DFT results

LiTaO₃ (lithium tantalate) in R3c, LiNbO₃-type crystal, [0001] tensile test, cell otherwise free to relax
functional: r2SCAN
distance between the Ta-O neighbours that the load stretches most (at 12.5% tensile strain): 2.222 Å